First-principles data

compound & case & functional & remark & E$_{form}$ (E$_{F}$ = electrode Fermi level, μ referenced to molecular N$_{2}$) [eV] \\
\hline
an N vacancy in a stack of monoclinic HfO2(001) between TiN(111) electrodes & 1.1 Å inside the electrode from interface 1, at a site bonded to 6 Ti, 6.3×10¹³ per cm² & r²SCAN & one site in one model; not checked against measurements & 3.65 \\